First-principles data

Task: estimate the LAK on r2SCAN geometries result for a Zn atom (bonded to 4 O at 1.95 to 2.01 Å) in amorphous In-Ga-Zn oxide (In:Ga:Zn = 2:2:1) (defect-free, quenched sample 5) (remark: such values missed their lab check; a learned potential made the glass).
Answer: ⁶⁷Zn NMR quadrupolar coupling parameter C_Q 19.4 MHz

Q: What does LAK on r2SCAN geometries give for a Zn atom (bonded to 4 O at 1.93 to 2.06 Å) in a-In–Ga–Zn–O with cation ratio In:Ga:Zn = 5:1:3 (quenched structure 4, no defects) (remark: such values missed their lab check; a learned potential made the glass)?
A: The ⁶⁷Zn NMR quadrupolar coupling parameter C_Q is -24.1 MHz.

Task: estimate the r2SCAN meta-GGA result for a Zn atom (bonded to 4 O at 1.95 to 2.04 Å) in amorphous InGaZnO4 (cooled at 270 K/ps) (defect-free, quenched sample 1) (remark: such values missed their lab check; a learned potential made the glass).
Answer: ⁶⁷Zn NMR quadrupolar coupling parameter C_Q 12.7 MHz and quadrupolar asymmetry 0.85

Q: What does HSE06 on r2SCAN geometries give for a Zn atom (bonded to 4 O at 1.91 to 2.23 Å) in a-In–Ga–Zn–O with cation ratio In:Ga:Zn = 1:1:2 (quenched structure 1, no defects) (remark: such values missed their lab check; a learned potential made the glass)?
A: The ⁶⁷Zn NMR quadrupolar coupling parameter C_Q is 31.9 MHz.

Task: estimate the HSE06 on r2SCAN geometries result for a Zn atom (bonded to 4 O; 3.34 Å from the defect) at an O vacancy (charge 0; the missing O was bonded to 2 In, 1 Ga and 1 Zn; nearest metals Zn at 1.8 Å, In at 1.8 Å, Ga at 2.3 Å, In at 2.6 Å and Zn at 3.3 Å) in amorphous In-Ga-Zn oxide (In:Ga:Zn = 1:3:6) (remark: such values missed their lab check; a learned potential made the glass; it may ionize in a larger cell).
Answer: ⁶⁷Zn NMR quadrupolar coupling parameter C_Q 21.2 MHz

Task: estimate the HSE06 on r2SCAN geometries result for a Zn atom (bonded to 4 O; 2.96 Å from the defect) at interstitial H (charge -1; as a hydroxyl; nearest metals Zn at 2.5 Å, Zn at 2.6 Å, Zn at 2.7 Å, Zn at 3.0 Å and Zn at 3.0 Å) in amorphous ternary oxide containing gallium and zinc in a mole ratio of 1 to 5 (remark: such values missed their lab check; a learned potential made the glass; it may ionize in a larger cell; metals trap two of the electrons, and in HSE06 such forms are almost never as stable as charge +1).
Answer: ⁶⁷Zn NMR quadrupolar coupling parameter C_Q 28.0 MHz

Task: estimate the LAK on r2SCAN geometries result for a Zn atom (bonded to 4 O; 3.43 Å from the defect) at interstitial H (charge -1; as H on metal; nearest metals In at 1.8 Å, In at 2.0 Å, In at 2.8 Å, In at 3.0 Å and In at 3.4 Å) in amorphous In-Ga-Zn oxide (In:Ga:Zn = 3:1:2) (remark: such values missed their lab check; a learned potential made the glass; usually not the lowest form at this charge; includes a lasting rearrangement of the glass).
Answer: ⁶⁷Zn NMR quadrupolar coupling parameter C_Q 13.2 MHz

Task: estimate the r2SCAN meta-GGA result for a Zn atom (bonded to 4 O at 1.92 to 2.17 Å) in a-In–Ga–Zn–O with cation ratio In:Ga:Zn = 1:2:1 (quenched structure 3, no defects) (remark: such values missed their lab check; a learned potential made the glass).
Answer: ⁶⁷Zn NMR quadrupolar coupling parameter C_Q 27.9 MHz and quadrupolar asymmetry 0.15

Q: What does r2SCAN with semicore states give for a Zn atom (bonded to 5 O at 2.01 to 2.15 Å) in amorphous ternary oxide containing indium and zinc in a mole ratio of 1 to 3 (quenched structure 1, no defects) (remark: such values missed their lab check; a learned potential made the glass)?
A: The ⁶⁷Zn NMR quadrupolar coupling parameter C_Q is 11.5 MHz.

Q: What does HSE06 on r2SCAN geometries give for a Zn atom (bonded to 4 O; 3.43 Å from the defect) at an O vacancy holding two H (charge +2; as one H on metal and a hydroxyl; the missing O was bonded to 2 In and 1 Ga; nearest metals Ga at 1.7 Å, In at 2.1 Å, Zn at 3.2 Å, In at 3.3 Å and Zn at 3.4 Å) in amorphous In-Ga-Zn oxide (In:Ga:Zn = 5:1:6) (remark: such values missed their lab check; a learned potential made the glass)?
A: The ⁶⁷Zn NMR quadrupolar coupling parameter C_Q is -19.1 MHz.

Task: estimate the r2SCAN meta-GGA result for a Zn atom (bonded to 5 O; 2.60 Å from the defect) at interstitial H (charge -1; as a hydroxyl; nearest metals Zn at 2.3 Å, Zn at 2.6 Å, Zn at 2.6 Å, Zn at 2.6 Å and Zn at 2.7 Å) in amorphous In-Zn oxide (In:Zn = 1:2) (remark: such values missed their lab check; a learned potential made the glass; it may ionize in a larger cell; metals trap two of the electrons, and in HSE06 such forms are almost never as stable as charge +1).
Answer: ⁶⁷Zn NMR quadrupolar coupling parameter C_Q -20.1 MHz and quadrupolar asymmetry 0.54

Task: estimate the r2SCAN meta-GGA result for a Zn atom (bonded to 5 O; 2.87 Å from the defect) at interstitial H (charge +1; as a hydroxyl; nearest metals Zn at 2.4 Å, Zn at 2.4 Å, In at 2.6 Å, Zn at 2.8 Å and Zn at 2.9 Å) in amorphous In-Ga-Zn oxide (In:Ga:Zn = 3:1:1) (remark: such values missed their lab check; a learned potential made the glass; the sign means little, as η is near 1).
Answer: ⁶⁷Zn NMR quadrupolar coupling parameter C_Q -25.6 MHz and quadrupolar asymmetry 0.99